{"formula": "parallel bilayer of GaSe-type AlTe on InSe in AbbA CaaC stacking", "case": "stacking order: bottom → top, anions: uppercase, in-plane lattices: strained to match", "xc": "r²SCAN+rVV10", "remark": "not checked against measurements", "valence band maximum with respect to the top-side vacuum level, at 0.19 of the Γ→K distance [eV]": -5.450, "VBM weight on layer 1 from the bottom [%]": 23, "VBM weight on layer 2 from the bottom [%]": 77, "Γ-point CB edge position vs. top vacuum level [eV]": -4.122, "share of the CBM partial charge density in layer 1 from the bottom [%]": 92, "share of the CBM partial charge density in layer 2 from the bottom [%]": 8}
{"formula": "NiAl(110) (clean surface)", "case": "C atom (in CH3; bonded to 3 H, and to Al and 2 Ni of the surface) of reacted InMe3 (split into C2H6In (on Al and Ni) and CH3 (on Al and Ni)), adsorption density 1.08 nm⁻²", "xc": "RPBE ΔSCF on r²SCAN+rVV10 geometries", "remark": "its lab check passed, but had no case like this; other products may be lower", "E_B(C 1s) (E_F = 0, calibrated to one experimental line) [eV]": 284.09}
{"formula": "*WCl6 + *Zn → *WCl5 + *ZnCl on W(110)", "xc": "harmonic transition-state theory on rev-vdW-DF2", "remark": "this method missed its lab check on barriers; only an estimate, as no saddle converged", "log10 k_fwd (s⁻¹ per site, unit coverages) at 200 °C": 12.2, "log10 k_fwd (s⁻¹ per site, unit coverages) at 300 °C": 12.2, "log10 k_fwd (s⁻¹ per site, unit coverages) at 400 °C": 12.3, "log10 of the reverse rate constant in s⁻¹ at 300 °C, per site at unit coverages": -17.5}
{"formula": "aqueous-phase displacement of H2O from the [MoF(H2O)5]²⁺ ion by F⁻ to form [MoF2(H2O)4]⁺", "xc": "r²SCAN-D4/SMD//B3LYP-D4 with 12 explicit outer waters", "remark": "the same calculation in ωB97M-V/SMD missed its lab check; the method's mean absolute error on like measurements is 1.9 log units", "log10 of the association constant at 25 °C": 2.7}
{"formula": "a-SiO2 with a low mass density", "case": "one NH3 molecule, diffusion bottleneck of a single cell, in an Si9O9 ring, centered 2.58 Å from the closest atom of the guest-free glass, closest contact d(H–O) = 2.24 Å", "xc": "PBE0-D3(BJ) on r²SCAN+rVV10 geometries", "remark": "not checked against measurements; the glass is a bond-switching model", "activation energy of permeability (peak of the lowest-barrier path across the glass, gas-phase reference) [eV]": -0.16, "diffusion barrier (highest point on the lowest-barrier path through the glass, relative to the lowest-energy site) [eV]": 0.67}
{"formula": "gas-phase reaction Rh(allyl)(cod) + NH3 → Rh(NH2)(cod) + propene", "case": "cod: 1,5-cyclooctadiene", "xc": "transition-state theory on r²SCAN-D4//PBE0-D3(BJ)", "remark": "not checked against measurements; the saddle lies below the separated products; the barrier from the reactants' complex may be much higher", "log10 of the pseudo-first-order rate constant in s⁻¹ at 100 Pa of co-reactant and 200 °C": -4.0, "log10 of the pseudo-first-order rate constant in s⁻¹ at 100 Pa of co-reactant and 300 °C": -2.9, "log10 of the pseudo-first-order rate constant in s⁻¹ at 100 Pa of co-reactant and 400 °C": -2.2}
{"formula": "AlN (10-10) face with all top aluminum sites singly occupied by NH2 and all top nitrogen sites singly occupied by hydrogen", "case": "C atom (in C9H24HfN3; bonded to 3 H and N; one of 3 alike) of the adsorbed product of the step N-H* + Hf(NEtMe)4 → N-Hf(NEtMe)3* + HNEtMe, adsorption density 1.08 nm⁻²", "xc": "PBEsol ΔSCF on r²SCAN+rVV10 geometries", "remark": "not checked against measurements; the product may have lower forms", "carbon 1s core-level shift (CLS) from the C site with 3 H and one N as nearest neighbours in an isolated Hf(NEtMe)4 molecule [eV]": -1.52}
{"formula": "reaction Ru(dmbd)(CO)* → Ru(CO)* + dmbd* on Ru(0001)", "case": "dmbd: 2,3-dimethylbutadiene", "xc": "r²SCAN+rVV10//rev-vdW-DF2", "remark": "this method puts whole depositions too far uphill", "ΔE of reaction with adsorbates at infinite separation [eV]": 0.01}
{"formula": "bare (-111) surface of monoclinic ZrO2", "case": "ligand transfer O* + CCl4 → O-CCl3* + Cl*, which hands Cl to a top Zr atom (originally bonded to 6 O), 1.33 nm² surface cell", "xc": "RPBE//r²SCAN+rVV10", "remark": "not checked against measurements; the barrier may be largely the molecule's release from another site; the ligand ends on another atom; the saddle may be that of another motion", "activation energy from the adsorbed state [eV]": 1.31, "energy of the transition state relative to the isolated reactants [eV]": 1.66, "E_a,rev [eV]": 3.02, "highest overall barrier between any state and a later state on the energy profile [eV]": 1.66}
{"formula": "gaseous Rh(Me-amd)(CO)⁻", "case": "anion of: carbonyl(N,N'-dimethylacetamidinato)rhodium", "xc": "ωB97M-V//ωB97X-D3(BJ)", "ground state multiplicity M": 2}
{"formula": "Cl on O's site in amorphous InGaZnO4 of low density (5.24 g/cm³)", "case": "at an O site originally bonded to Ga at 1.86 Å, Ga at 1.90 Å, Zn at 2.03 Å, Zn at 2.27 Å", "xc": "DD-PBE0", "remark": "a learned potential made the glass; not checked against measurements; one site in one model", "energy of reaction of ½Cl2 with the oxygen vacancy of charge 0 to give a filled site of charge +1 (Fermi level at the bottom of the conduction band, negative if energetically favourable) [eV]": -1.64, "energy of reaction of ½Cl2 with the oxygen vacancy of charge +2 to give a filled site of charge +1 (Fermi level at the bottom of the conduction band, negative if energetically favourable) [eV]": -2.19}
{"formula": "wurtzite-type GaN with scandium substituted on 25% of the cation sites", "case": "(0001) film, biaxial strain ε = +1%, one quasi-random cation arrangement in a Ga36Sc12N48 cell", "xc": "r²SCAN+rVV10", "remark": "not checked against measurements", "c-axis longitudinal speed of sound under open-circuit conditions [km/s]": 7.21}
{"formula": "cubic diamond (carbon)", "case": "substitutional titanium dopant (TiC), global-minimum configuration found for each charge state", "xc": "HSE06", "algebraically smallest eigenvalue of P_ij, the elastic dipole tensor, in the 0 charge state (positive if the crystal expands) [eV]": 11.8, "second-largest principal component of the elastic dipole tensor for charge state 0 (positive if the defect expands the lattice) [eV]": 43.0, "elastic dipole tensor, max. principal value (q = 0, > 0 for expansion) [eV]": 43.0}
{"formula": "gas-phase reaction SiH2(OH2) → SiH2 + H2O", "xc": "PBE0-D3(BJ)", "remark": "not checked against measurements", "reaction enthalpy for bond cleavage at 298 K [kJ mol⁻¹]": 68.3, "reaction entropy change at 298 K, 1 bar [J/(mol K)]": 120}
{"formula": "gaseous Ru(CO)3(thf)", "case": "name: tricarbonyl(tetrahydrofuran)ruthenium", "xc": "ωB97M-V without VV10//ωB97X-D3(BJ)", "permanent electric dipole moment [D]": 7.37}
{"formula": "CsCu4S3", "sg": "P4/mmm", "case": "r2SCAN structure", "xc": "HSE06 + Boltzmann transport with a constant mean free path", "remark": "not checked against measurements", "three-axis-averaged transverse orbital Δρ/ρ(0) at Bℓ = 100 T nm (ℓ the mean free path) [%]": 1.1, "three-axis-averaged transverse orbital Δρ/ρ(0) at Bℓ = 1000 T nm (ℓ the mean free path) [%]": 43, "orbital magnetoresistance with field parallel to current (average of three axes, B times mean free path = 100 T nm) [%]": 0.97, "orbital magnetoresistance with field parallel to current (average of three axes, B times mean free path = 1000 T nm) [%]": 21}
{"formula": "TiO2 (anatase, 8 f.u.) with W on 1 of the Ti sites and N on 2 of the O sites", "case": "lowest-energy configuration in the search, zero-stress geometry, symmetry Cm", "xc": "r²SCAN+rVV10", "remark": "not checked against measurements", "calculated VBM–CBM gap [eV]": 1.92}
{"formula": "MgO(100) (clean surface)", "case": "F atom (bonded to W, and to Mg of the surface; one of 4 alike) of intact adsorbed WF6, adsorption density 0.71 nm⁻²", "xc": "r²SCAN ΔSCF on r²SCAN+rVV10 geometries", "remark": "not checked against measurements; a bond of the surface opens; less sure, as electrons probably drifted into a level that the hole pulls down", "F 1s CLS vs. W-bonded F in gas-phase WF6 [eV]": -2.89, "final-state effect on the F 1s core-electron binding energy shift from F bonded to W in gaseous WF6 [eV]": -1.06}
{"formula": "gaseous MoO2(HCOO)I", "xc": "ωB97X-D3(BJ)", "magnitude of the dipole moment [D]": 3.43}
{"formula": "wurtzite Al0.75Sc0.25N with charge-compensating vacancies on 4.17% of cation sites and 4.17% of N sites", "case": "fully relaxed, one Al34Sc12N46 SQS, lowest unconstrained polarization switching pathway found for 48 f.u.", "xc": "HSE06 on r²SCAN+rVV10 geometries", "calculated VBM–CBM gap (at the transition state) [eV]": 2.81}
{"formula": "gaseous Al(OOH)F2", "xc": "ωB97X-D3(BJ)", "magnitude of the dipole moment [D]": 2.47}
{"formula": "Al3Nb", "sg": "I4/mmm", "case": "interstitial Nb, in an open site, not as a dumbbell, lowest such form found, D022 structure", "xc": "PBEsol + dilute-defect thermodynamics with r²SCAN vibrations", "remark": "not checked against measurements", "log10 of the equilibrium defect site fraction (per lattice site) at 400 °C, on-stoichiometry": -48.9, "lg c_d at thermal equilibrium, 400 °C, +0.2 at.% Al off stoichiometry, c_d per lattice site": -58.7, "lg c_d at thermal equilibrium, 400 °C, +0.2 at.% Nb off stoichiometry, c_d per lattice site": -41.5}
{"formula": "amorphous Ta2O5 with 4.7 OH per nm²", "case": "reaction [C2H3O2]H* + HfCl4 → [C2H3O2]HfCl3* + HCl at a full inhibitor layer of acetic acid (bound by AcOH + OH* → C2H3O2* + H2O; 3.9 per nm²), 1.27 nm² cell, gas at 10 Pa", "xc": "transition-state theory on HSE06-D3(BJ)//r²SCAN+rVV10", "remark": "not checked against measurements; an unconfirmed saddle; one patch of a glass that a learned potential made; the slab has a lower form; with estimated vibrations", "Arrhenius activation energy E_a with the adsorbed state as initial state, T = 250 °C [eV]": 1.46, "log10(k/s⁻¹) from the adsorbed state at 250 °C": -1.0, "log10(k_−1/s⁻¹) for the reverse step at 250 °C": 9.2, "log10 of the reactive sticking probability at 250 °C": 0.0}
{"formula": "the gas-phase dissociative electron attachment e⁻ + C2HF → C2H⁻ + F", "case": "parent molecule: fluoroacetylene", "xc": "ωB97M-V//ωB97X-D3(BJ)", "remark": "not checked against measurements", "thermochemical threshold E_th(0 K) [eV]": 2.60}
{"formula": "clean Ru(0001) compared with amorphous SiO2 with an OH density of 4.1 nm⁻²", "case": "initial uptake of (diisopropylamino)silane after the inhibitor aniline (100 Pa; a layer with a one-molecule gap in each cell wherever it stays), precursor partial pressure 10 Pa", "xc": "transition-state theory on optB88-vdW//r²SCAN+rVV10 (no better than guessing on published processes)", "remark": "r2SCAN+rVV10 missed its lab check on sticking probabilities; first steps on ideal surfaces, not a film's selectivity; one patch of a glass that a learned potential made; the reference surface relaxed to a lower form; the slab has a lower form; this approach missed its lab check on selectivity; uptake on Ru(0001) may be too high", "log10 of the uptake selectivity for Ru(0001) over SiO2 (ratio of rates) at 150 °C": 0.0, "log10 of the uptake selectivity for Ru(0001) over SiO2 (ratio of rates) at 250 °C": 0.0, "log10 of the uptake selectivity for Ru(0001) over SiO2 (ratio of rates) at 350 °C": 0.1}
{"formula": "aqueous conversion of [Al(C2H5O7P2)(H2O)4] (octahedral, singlet, ligand bound by 2 phosphoryl O, protonated at alcohol O and phosphoryl O) to [Al(C2H6O7P2)(OH)(H2O)4] (octahedral, singlet, ligand bound by 1 phosphoryl O, protonated at alcohol O and phosphoryl O ×2)", "case": "balanced by liquid water; ligand, in any protonation state: 1-hydroxyethane-1,1-diphosphonate", "xc": "PBE0-D3(BJ)/SMD//B3LYP-D4 with no outer waters", "remark": "not checked against measurements", "ΔG⦵ at 25 °C [kJ mol⁻¹]": 18.9}
{"formula": "amorphous Ga2O3", "case": "Ga atom (neighbours O at 1.89, 1.92, 2.01 and 2.07 Å; H at 1.57 Å; nearest metal Ga at 2.92 Å; 1.57 Å from the defect) at an O vacancy holding one H (charge -1; as H on metal; the missing O was bonded to 3 Ga; nearest metals Ga at 1.7 Å, Ga at 1.9 Å, Ga at 2.2 Å, Ga at 2.7 Å and Ga at 3.2 Å)", "xc": "HSE06 on r²SCAN geometries", "remark": "such values missed their lab check; a learned potential made the glass; metals trap two of the electrons, and in HSE06 such forms are almost never as stable as charge +1", "⁷¹Ga quadrupole coupling constant (C_Q) [MHz]": -27.0, "quadrupolar asymmetry": 0.26}
{"formula": "the reaction CH3CH* → CH2CH* + H* on Al/Sc-terminated Al3Sc(111)", "xc": "harmonic transition-state theory on rev-vdW-DF2", "remark": "this method missed its lab check on barriers", "log10 of the forward rate constant in s⁻¹ at 200 °C": 3.3, "log10 of the forward rate constant in s⁻¹ at 300 °C": 5.0, "log10 of the forward rate constant in s⁻¹ at 400 °C": 6.2, "log10 of the reverse rate constant in s⁻¹ at 300 °C, per site at unit coverages": 8.4}
{"formula": "hexagonal Zr5Sn3Si", "sg": "P63/mcm", "case": "structure optimized with r2SCAN", "xc": "PBEsol + Boltzmann transport with a constant relaxation time", "remark": "the same calculation in r2SCAN missed its lab check on Hall coefficients for a constant mean free path; so anisotropic that a polycrystal's value can lie far from the mean", "low-field ordinary Hall constant at 295 K for a field applied along the a direction (positive if hole-like) [×10⁻¹⁰ m³/C]": -3.39, "low-field ordinary R_H (295 K, H ∥ c) [×10⁻¹⁰ m³/C]": 0.308, "orientationally averaged weak-field ordinary Hall coefficient at 295 K [×10⁻¹⁰ m³/C]": -2.16}
{"formula": "aqueous conversion of [RuOF4(OH)]⁻ (octahedral, singlet) to [RuOF4(OH)]⁻ (octahedral, triplet)", "xc": "ωB97M-V/SMD//B3LYP-D4 with no outer waters", "remark": "not checked against measurements", "ΔG⦵ at 25 °C [kJ mol⁻¹]": 14.5}
{"formula": "a-Si3N4 slab terminated by NH2 (4.3 nm⁻²) and NH (4.3 nm⁻²)", "case": "reaction N-H* + MoCl5 → N-MoCl4* + HCl at a full inhibitor layer of benzoic acid (bound by PhCOOH + NH2* → C7H5O2* + NH3; 4.3 per nm²), 1.16 nm² supercell", "xc": "HSE06-D3(BJ)//r²SCAN+rVV10", "remark": "not checked against measurements; its edge-sharing tetrahedra may be unusually reactive; one patch of a glass that a learned potential made; the by-product is still bonded; the slab has a lower form", "energy of reaction for forming the intermediate from isolated reactants (by-product not yet released) [eV]": 1.36}
{"formula": "gaseous SiF3(Me-amd)", "case": "name: (N,N'-dimethylacetamidinato)trifluorosilane", "xc": "r²SCAN-D4//ωB97X-D3(BJ)", "remark": "not checked against measurements; the ion is at best metastable", "vertical detachment energy of the anion [eV]": 1.36}